Simulation summary

Calculations on the (102) surface plane of tetragonal Na3O(N3) (P4/mbm, no. 127) with r2SCAN+rVV10 yield an E_surf of 0.48 J m⁻².
Calculations on the (20-21) surface plane of hexagonal TaWN2 (P-6m2, no. 187) with r2SCAN meta-GGA yield an E_surf of 2.02 J m⁻².
Calculations on the (01-12) surface plane of trigonal Ti8Al4CN3 (P-3m1, no. 164) with r2SCAN meta-GGA yield an E_surf of 2.12 J m⁻².
With r2SCAN+rVV10, we obtain for the (110) surface of MgZn2Cl6 (C2/c) an E_surf of 0.25 J m⁻².
Calculations on the (210) surface plane of cubic Mo6Ni6C (Fd-3m, no. 227) (spin-unpolarized) with r2SCAN meta-GGA yield an E_surf of 3.01 J m⁻².
Calculations on the (131) surface plane of orthorhombic AsTe5 (Cmmm, no. 65) with r2SCAN+rVV10 (remark: perhaps lowered by a distortion) yield an E_surf of 0.27 J m⁻².
With r2SCAN meta-GGA, we obtain for the (010) surface of MoGa2 (Cmcm) an E_surf of 1.40 J m⁻².
With r2SCAN+rVV10, we obtain for the (100) surface plane of cubic Cu3TiTe4 (P-43m, no. 215) an E_surf of 0.56 J m⁻².
With r2SCAN meta-GGA, we obtain for the (101) surface plane of orthorhombic LiCdAlP2 (I2_12_12_1, no. 24) (remark: may be polar) an E_surf of 0.90 J m⁻².
With r2SCAN+rVV10, we obtain for the (130) surface plane of orthorhombic BaCuInS3 (Cmcm, no. 63) an E_surf of 0.53 J m⁻².
With r2SCAN+rVV10, we obtain for the (171) surface plane of orthorhombic Pd2Ag4Sn (Cmmm, no. 65) an E_surf of 1.22 J m⁻².
With r2SCAN meta-GGA, we obtain for the (11-21) surface plane of trigonal CaBi2O6 (P-31m, no. 162) an E_surf of 0.78 J m⁻².
Calculations on the (10-12) surface plane of hexagonal Sc2Re3Al (P6_3/mmc, no. 194) with r2SCAN meta-GGA yield an E_surf of 2.43 J m⁻².
With r2SCAN+rVV10, we obtain for the (11-20) surface plane of rhombohedral HgGa4As4Se (R3m, no. 160) an E_surf of 0.69 J m⁻².
With r2SCAN meta-GGA, we obtain for the (102) surface plane of monoclinic Y3Sc7O14 (Cm, no. 8) an E_surf of 1.35 J m⁻².
Calculations on the (101) surface plane of orthorhombic ZrIr (Cmcm, no. 63) with r2SCAN meta-GGA yield an E_surf of 1.87 J m⁻².